r²SCAN gives Ca2Au7Zn12 in P-6 an average volume per atom of 17.5 Å³/atom. r²SCAN gives Sc3AgGa2 in P-3m1 an average volume per atom of 19.2 Å³/atom.